According to DFT-r2SCAN, substitutional N on the O site in amorphous In-Zn-O (In:Zn = 5:1) (O site, first-shell In at 2.08, 2.13, 2.17 and 2.27 Å in the undefected cell) (remark: a learned potential made the glass; not checked against measurements, and a related check on crystals missed; one site in one model) has a trap level E_t − E_v (+1/−1) of 0.36 eV.
According to r²SCAN+rVV10//rev-vdW-DF2, the surface reaction CH2C(CH2)O* + O* ⟶ CH2C(CH)O* + OH* on the Ru(10-15) slab (remark: not checked against measurements) has a ΔE_rxn (species adsorbed separately) of 0.18 eV.